Calculated properties

Pd₂YO₄ (space group I4₁/a)
functional: r2SCAN, with independent particles
imaginary refractive index k of the film at 193 nm: 0.99
n (film, λ = 193 nm): 1.87
thickness giving an optical density (OD) of 3 at a wavelength of 193 nm: 108 nm

CdLi₂GeTe₄ (space group I4̄2m)
functional: Boltzmann equation in the hybrid HSE06
fractional contribution of the wave-like channel to κph at T = 300 K (BTE, HSE06 force constants): 1.43 %
κL anisotropy (max/min) at 300 K from the HSE06 phonon BTE: 1.71
lattice thermal conductivity along the least conductive direction at 300 K (BTE, HSE06): 2.51 W/(m K)
mean ratio of phonon linewidth to phonon frequency at 300 K from the Boltzmann equation with HSE06 force constants: 1.62 %
average lattice thermal conductivity at 300 K (HSE06): 3.7 W/(m K)

BeLiP (space group P4/nmm)
functional: DD-r2SCANH
computed band gap: 2.10 eV

BiKO₂ (space group C2/c)
functional: r2SCAN
highest principal lattice thermal conductivity (LTC) at 300 K from an r2SCAN phonon BTE calculation: 3.89 W/(m K)

SnCu₂Tl₂Te₄ (space group Ibam)
functional: r2SCAN+rVV10
V/N: 29.6 A^3/atom

MgNa₂Si₃O₈ (space group P2₁)
functional: HSE06
static dielectric constant ε0: 7.0

TiNaKO₃ (space group C2/c)
functional: r2SCAN+rVV10
shear elastic modulus: 32 GPa
tensile modulus: 83 GPa

CoFe₃ (space group P4/mmm), (311) surface
functional: r2SCAN
work function: 4.16 eV

Co₂Sc₆H (space group P2₁/c)
functional: r2SCAN, with a core hole
mean EB(Sc 2p3/2) with the core hole included: 398.42 eV
span of 2p3/2 XPS binding energies over all scandium sites: 0.14 eV

Bi2(SeO3)3 (space group P21/c)
functional: HSE06
computed minimum direct band gap: 4.80 eV

Tb2TeS2 (space group Immm)
functional: Boltzmann equation in the hybrid HSE06
fractional contribution of the wave-like channel to κph at T = 300 K (BTE, HSE06 force constants): 2.28 %
lattice thermal conductivity anisotropy κ_max/κ_min at 300 K (HSE06): 2.03
phonon thermal conductivity κph at 300 K in the direction of poorest heat conduction, calculated with HSE06: 2.19 W/(m K)
average frequency-normalised phonon broadening at 300 K at the HSE06 level: 5.0 %
direction-averaged lattice thermal conductivity κ_lat at 300 K from the HSE06 phonon BTE: 3.60 W/(m K)

Al₂Y₂Ge₃ (space group C2/m), (101̄) surface
functional: r2SCAN
surface formation energy: 0.77 J/m2

K6PbSe4 (space group P63mc), (0001) surface
functional: r2SCAN+rVV10
surface formation energy: 0.30 J/m2

Mg3Se2S (space group P-3m1), temperature: 300, mass of: S, mass: 79.0
functional: Boltzmann equation in r2SCAN, with S's mass set to 79
r2SCAN Boltzmann-transport lattice thermal conductivity κ_lat at 300 K, averaged over x, y and z, with the mass of one element artificially changed: 6.23 W/(m K)
largest eigenvalue of κ_lat (r2SCAN, phonon BTE, T = 300 K, one element's mass altered): 6.87 W/(m K)
lattice thermal conductivity along the least conductive direction at 300 K (BTE, r2SCAN, one element's atomic mass modified): 5.91 W/(m K)
κ_lat anisotropy ratio (max/min) at 300 K from the r2SCAN phonon BTE with mass substitution on a single element: 1.16
direction-averaged κL at 300 K without isotope scattering (r2SCAN phonon BTE, modified atomic mass for one element): 6.38 W/(m K)
average phonon linewidth-to-frequency ratio at 300 K from the r2SCAN Boltzmann transport equation with the mass of one element modified: 3.23 %

PtLa₃Si₂ (space group Pnma)
functional: r2SCAN
bulk modulus: 57 GPa

Mg3ZnO4 (space group Pm-3m)
functional: G0W0 with spin-orbit coupling
computed band gap: 5.14 eV

CdGe2O5 (space group P-1)
functional: TASK
computed energy difference ΔEg between the smallest direct and fundamental band gaps in TASK: 0.15 eV

PtCu₂Y₂SrBa₂O₁₀ (space group C2/m), temperature: 300
functional: Boltzmann equation in the hybrid HSE06
mean ratio of phonon linewidth to phonon frequency at 300 K from the Boltzmann equation with HSE06 force constants: 2.27 %
fractional contribution of the wave-like channel to κph at T = 300 K (BTE, HSE06 force constants): 12.36 %

Tm6Ni2Pb (space group Immm)
functional: r2SCAN, from the optical spectrum
Drude plasma frequency: 1.45 eV

AlGaCu₂S₄ (space group I4̄), (100) surface
functional: r2SCAN+rVV10
surface formation energy: 1.16 J/m2

AgCuHgSiS4 (space group Pc)
functional: HSE06
computed band gap: 1.97 eV

ZnMgSi₂As₄ (space group I4̄), temperature: 600, bands: hse06, carriers: holes, doping: 19
functional: perturbation theory (r2SCAN)
AMSET input high-frequency relative permittivity: 9.9

MoCuO₄-III
functional: Boltzmann equation in r2SCAN+U
r2SCAN+U coherence fraction κC/(κP + κC) at 300 K: 6.9 %
mode-averaged phonon linewidth normalized by frequency at 300 K in r2SCAN with a Hubbard U correction: 2.1 %

Ca2Al2O5 (space group Ima2)
functional: BSE on r2SCAN
linear dichroism in O K-edge XAS: 1.28 Mb
BSE core-exciton binding energy of the first O K-edge peak: -1.6 eV